Computed values

We ran rev-vdW-DF2 on Al(CH$_3$CH(CH$_2$)CH$_3$)Cl$_2$* on Al/Ru-terminated RuAl(110) and found that its Al–Cl bond length in the adsorbate is 2.24 Å.